formula & symmetry & case & method & remark & surface formation energy [J/m^2] \\
\hline
NiLaBP(100) slab & P4/nmm & d$_{slab}$ = 8.1 Å & PBE & doubtful: it includes the strain energy of another functional's geometry & 1.20 \\
rock-salt InN & Fm-3m & (110) surface, 6.6 Å film & MACE-MPA-0 (machine-learned potential) & - & 1.51 \\
zirconium rhodium bismuth antimonide (Zr$_{2}$Rh$_{2}$BiSb) & R3m & (11$\bar{2}$0) face, d$_{slab}$ = 6.8 Å & PBE & - & 1.44 \\
Au-In compound AuIn$_{2}$ & Fm$\bar{3}$m & (111) face, d$_{slab}$ = 15.1 Å & r2SCAN & doubtful: it includes the strain energy of another functional's geometry & 0.63 \\
Fe-Co-Ni compound FeCoNi & Imm2 & (100) face, d$_{slab}$ = 3.7 Å & RPBE & doubtful: it includes the strain energy of another functional's geometry & 2.36 \\
Sr-Pt-Cd compound Sr$_{2}$Pt$_{2}$Cd & Immm & (100) face, d$_{slab}$ = 6.8 Å & PBEsol & - & 0.88 \\
EuGaAl2As & P3m1 & (11-20) surface, 8.5 Å film & PBEsol & - & 0.83 \\
iridium platinum silicide (IrPtSi$_{2}$) & P2$_{1}$/m & (010) face, d$_{slab}$ = 3.6 Å & PBEsol & - & 1.66 \\